* W3SnS4Se4 (No. 6), neutral tin-on-tungsten antisite defect (SnW) (next to 1 S and 5 Se), relative to the pure elements, supercell of 24 atoms: r2SCAN+rVV10 formation energy 3.90 eV
* TiPt3Se8 (P-3m1), neutral Ti-on-Pt antisite (site 2 of 2), 36-atom cell, from the pure elements: r2SCAN+D3(BJ) formation energy -1.86 eV